Within N12, Sb at the Ti position in vacancy-ordered double perovskite rubidium hexabromotitanate(IV) (1 out of 4) (remark: doubtful: it includes the strain energy of another functional's geometry) is found to have an energy of substitution of 3.19 eV.
In at the Au position (next to 6 Al and 4 Au) in Au3Al2 [#62] (1 out of 24) was studied in LDA, where its density of electronic states g(E) within roughly 0.4 eV on either side of the Fermi level equals 0.238 states/eV per atom.
Ge substituting for P (site 1 of 2) in Ga4P2AsSb [P2221] (1 in 8) was studied in PBEsol (remark: doubtful), where its total spin magnetic moment of the cell equals 0.155 μ_B and its maximum local spin moment equals 0.029 μ_B.
Within BEEF-vdW, BaSrCaFeO6 [F-43m] is found to have a density of electronic states g(E) within roughly 0.4 eV on either side of the Fermi level of 0.435 states/eV per atom, a spin polarization near E_F of -64.06 % and a maximum local spin moment of 2.273 μ_B.
Within HSE06, the (11-20) surface plane of NaBeSb [#194] (6.2-Å-thick slab) is found to have a mean NN distance of 2.553 angstrom, a separation of the film's two opposite outermost atomic planes of 4.591 angstrom and a shortest interatomic contact of 2.254 angstrom.
The (010) surface plane of PdAuBi4 [#14] (13.6-Å-thick slab) was studied in r2SCAN, where its work function equals 4.11 eV.
Ti2GeO6 [#21] was studied in MACE-MPA-0 (machine-learned potential), where its cell volume per atom equals 19.2 Å³/atom.
A neutral V-on-Nb antisite in Nb2VPd9 [P4/mmm] (24-atom cell, from the pure elements) was studied in r2SCAN+D3(BJ) (remark: doubtful: it includes the strain energy of another functional's geometry), where its E_f equals 0.28 eV.
As at the S position (next to 2 Hf and 1 Zr) in a sheet of ordered Hf0.5Zr0.5SSe (1 out of 12) was studied in HSE06 (remark: doubtful: the k-mesh, or the interpolation on it, may be too coarse), where its calculated maximum gap around the Fermi energy equals 1.275 eV.
Within HSE06, BeZnS2 [#33] is found to have a calculated maximum gap around the Fermi energy of 4.662 eV and a calculated HOMO-LUMO energy gap ΔE_HL of 4.662 eV.
AgCrTiS4 [#24] was studied in PBEsol+DMFT, where its largest persistent d-electron local moment in the paramagnet equals 3.132 μ_B and its maximum equal-time d-shell moment equals 3.348 μ_B.
S at the O position (site 4 of 4) in BaRuO4 [#14] (1 out of 16) was studied in HSE06, where its a-axis lattice constant equals 7.375 angstrom, its cell length b equals 7.861 angstrom, its c-axis lattice parameter equals 9.396 angstrom, its ⟨d_NN⟩ at the dopant site equals 2.146 angstrom and its per-atom volume change ΔV/V_0 equals 2.608 %.
Within PBEsol, the (010) surface plane of CaAg3Ga3 [#11] (4.4-Å-thick slab) is found to have a mean NN distance of 2.664 angstrom, a separation of the film's two opposite outermost atomic planes of 2.580 angstrom and a shortest interatomic contact of 2.537 angstrom.
Within LDA, P at the N position (2-fold site) in KN2O2SF5 [#11] (1 out of 8) is found to have an energy of substitution of 0.58 eV.
Within SG4, a 2D form of CoPt3Se8 [#166] (N = 2 layers) is found to have a calculated energy gap of 0.00 eV.
Within HISS, the (11-20) surface of Co5Cu [P-6m2] (7.4 Å film) (remark: doubtful: the run may have ended in a false, metastable or unconverged electronic or spin state) is found to have a net spin moment of 1.62 μB/atom.
Co at the Fe position in a sheet of YFeF6 (16.7% Co substitution) was studied in HSE06, where its ionization potential (IP) equals 10.29 eV.
Ta3Nb3Pt2 [R32] was studied in PBEsol, where its ΔE_f equals -0.43 eV/atom.
The (110) surface plane of Pb2CdSeTe2 [#12] (4.2-Å-thick slab) was studied in r2SCAN, where its surface energy γ equals 0.24 J/m^2.
Within rVV10, a sheet of Mn2CoO6 [C2/m] (2 layers) (remark: not the ground state) is found to have a density of electronic states g(E) within roughly 0.2 eV on either side of the Fermi level of 0.504 states/eV per atom, a spin polarization near E_F of -31.08 % and a maximum local spin moment of 2.538 μ_B.
Within HSE06, Mg substituting for Pb in Sc3BPb [R-3m] (1 in 7) (remark: doubtful: it includes the strain energy of another functional's geometry) is found to have an energy of substitution of 2.63 eV.
pyrite-type GeN2 was studied in r2SCAN, where its cell volume per atom equals 8.6 Å³/atom.
Ni5Ga4Al [P4/mmm] was studied in r2SCAN, where its a-axis lattice constant equals 2.893 angstrom, its c-axis lattice parameter equals 14.20 angstrom, its density equals 8.378 g/cm³, its mean NN distance equals 2.488 angstrom and its shortest interatomic contact equals 2.484 angstrom.
Within LDA, a neutral Mg antisite on the Si site in a sheet of MgSnSi2O6 (30-site supercell, all Δμ = 0 relative to the elemental phases) (remark: doubtful: it includes the strain energy of another functional's geometry) is found to have an E_f of 5.25 eV.